Within r2SCAN, the (314) surface of LiTa3Os4 in I4/mmm is found to have a surface energy γ of 3.32 J/m^2. Within r2SCAN, Fe3Ni18Al2B6 in R-3m is found to have a bulk modulus of 229 GPa.